antiferrodistortive SrTiO₃, Co substituting for Ti (CoTi), charge 0, spin 1/2, about C1 symmetry, nucleus: Ti with 6 O at 1.89 to 2.04 Å, 3.89 Å from the atom with the most spin by r²SCAN on HSE06 geometries (remark: hardly checked against measurements for such a metal; some of the distortion may be the host's own; in a test radical the isotropic part was over 25% off the all-electron value) -> ⁴⁷Ti isotropic hyperfine coupling constant 1.29 MHz, dipolar hyperfine constant T for ⁴⁷Ti (A∥ = a_iso + 2T) 0.31 MHz
rutile (TiO₂), Hg substituting for Ti (HgTi), charge -1, spin 1/2, about Ci symmetry, nucleus: Ti with 6 O at 1.91 to 1.99 Å, 3.56 Å from the atom with the most spin, mean of 2 alike by PBEsol on HSE06 geometries (remark: this charge is never the stable one) -> ⁴⁷Ti isotropic hyperfine coupling constant 0.06 MHz, dipolar hyperfine constant T for ⁴⁷Ti (A∥ = a_iso + 2T) -0.32 MHz, CQ(⁴⁷Ti) -12.2 MHz, integrated spin magnetization in the atom's Voronoi volume 0.005 electrons
HfZrO4 (Pc), C on O's site next to Ti on Hf's site, polar orthorhombic phase, Hf and Zr in alternate (001) planes, charge +1, spin 1/2, on the O site with 2 Hf and 1 Zr at a mean 2.11 Å, about C1 symmetry, nucleus: Ti with 6 O at 1.96 to 2.33 Å and 1 C at 2.02 Å, part of the defect, 2.02 Å from the atom with the most spin by DD-PBE0 on HSE06 geometries (remark: transition-metal guests' couplings missed their lab check; this charge is never the stable one; much of the isotropic part may be the PAW potential's error; the orbital term is left out, and may be large) -> ⁴⁷Ti isotropic hyperfine coupling constant 0.53 MHz
beta-Ga₂O₃ (C2/m), F substituting for O neighboring Ti substituting for Ga (FO–TiGa), charge +1, spin 1/2, on the O site with 3 Ga at a mean 1.91 Å and the Ga site with 6 O at a mean 2.00 Å, about C1 symmetry, nucleus: Ti with 5 O at 1.95 to 2.14 Å and 1 F at 2.14 Å, part of the defect and with the most spin by r²SCAN on HSE06 geometries (remark: transition-metal guests' couplings missed their lab check; much of the isotropic part may be the PAW potential's error; the orbital term is left out, and may be large; in a test radical the isotropic part was over 25% off the all-electron value) -> ⁴⁷Ti isotropic hyperfine coupling constant 26.7 MHz
MgO, B substituting for Mg neighboring Ti substituting for Mg (BMg–TiMg), charge +2, spin 1/2, about C1 symmetry, nucleus: Ti with 6 O at 1.97 to 2.15 Å, part of the defect and with the most spin by PBEsol on HSE06 geometries (remark: transition-metal guests' couplings missed their lab check; much of the isotropic part may be the PAW potential's error; the orbital term is left out, and may be large) -> ⁴⁷Ti isotropic hyperfine coupling constant 34.9 MHz
monoclinic ZrO₂, Ge substituting for Zr neighboring Ti substituting for Zr (GeZr–TiZr), charge +1, spin 1/2, about C1 symmetry, nucleus: Ti with 7 O at 1.84 to 2.44 Å, part of the defect, 2.02 Å from the atom with the most spin by HSE06 (remark: transition-metal guests' couplings missed their lab check; a lower, rearranged state exists) -> ⁴⁷Ti isotropic hyperfine coupling constant 4.26 MHz, dipolar hyperfine constant T for ⁴⁷Ti (A∥ = a_iso + 2T) -0.32 MHz
4H-SiC, Cl substituting for C neighboring Ti substituting for Si (ClC–TiSi), 4H polytype, charge +2, spin 1/2, on the quasi-cubic site of C and the quasi-cubic site of Si, about Cs symmetry, nucleus: Ti with 4 C at 1.96 to 2.34 Å, 1 Cl at 2.42 Å and 1 Si at 2.62 Å, part of the defect and with the most spin by DD-PBE0 on HSE06 geometries (remark: transition-metal guests' couplings missed their lab check; much of the isotropic part may be the PAW potential's error; the orbital term is left out, and may be large) -> ⁴⁷Ti isotropic hyperfine coupling constant 31.1 MHz
monoclinic HfO2 (P21/c), F on O's site next to Ti on Hf's site, charge 0, spin 1/2, on the O site with 3 Hf at a mean 2.08 Å, about C1 symmetry, nucleus: Ti with 6 O at 2.00 to 2.32 Å and 1 F at 2.21 Å, part of the defect and with the most spin by PBEsol on HSE06 geometries (remark: transition-metal guests' couplings missed their lab check; much of the isotropic part may be the PAW potential's error; the orbital term is left out, and may be large) -> ⁴⁷Ti isotropic hyperfine coupling constant 36.5 MHz